Computed values

crystal  symmetry  case  theory  remark  result
alpha-aluminum(III) oxide  R3̄c, #167  N_O–C_Al pair, charge-state-specific ground-state geometry  DD-r²SCAN  not checked against measurements  (2−/0) thermodynamic transition level above the valence band edge 6.53 eV; pressure derivative of the (0/-2) level position above the valence-band maximum 32 meV/GPa; linear pressure coefficient of E_CBM − ε(0/-2) 19 meV/GPa
alpha-gallium mononitride  -  Hᵢ–V_N pair, M_tot = 0 μ_B at q = +2, M_tot = 1 μ_B at q = +1  HSE06  one charge is never the lowest (negative U); from an extrapolated curve; such values missed their lab check  E(q = +1, Req of q = +2) − E(q = +1, Req of q = +1) 1.00 eV
a-In–Ga–Zn–O with cation ratio In:Ga:Zn = 1:3:2  -  Ga atom (neighbours O at 1.86, 1.86, 1.89 and 1.98 Å; nearest metal Ga at 2.98 Å; 2.1 Å from the defect) at an O vacancy (charge +1; the missing O was bonded to 1 In and 2 Ga; nearest metals In at 2.1 Å, Ga at 2.1 Å, Ga at 2.8 Å, Ga at 3.2 Å and Ga at 3.3 Å)  LAK on r²SCAN geometries  not checked against measurements; a learned potential made the glass; it may ionize in a larger cell; the isotropic part lacks core polarization; this form is never the stable one in HSE06  ⁶⁹Ga isotropic HFC constant 185 MHz; ⁶⁹Ga principal hyperfine coupling (smallest in magnitude) 174 MHz; ⁶⁹Ga HFC tensor principal value of intermediate magnitude 174 MHz; largest-magnitude principal value of the ⁶⁹Ga hyperfine tensor 206 MHz
amorphous In-Ga-Zn oxide (In:Ga:Zn = 1:2:1)  -  In atom (neighbours O at 2.03, 2.12, 2.14, 2.16, 2.26 and 2.59 Å; nearest metal Ga at 3.24 Å; 2.59 Å from the defect) at interstitial H (charge +1; as a hydroxyl; nearest metals In at 2.5 Å, Ga at 2.5 Å, In at 2.6 Å, Ga at 3.0 Å and Ga at 3.0 Å)  r²SCAN ΔSCF  not checked against measurements; a learned potential made the glass; includes a lasting rearrangement of the glass; without the cell's charged background, about 0.2 eV higher per unit of positive charge  In 3d core-level binding energy shift relative to the In average in the defect-free film 0.10 eV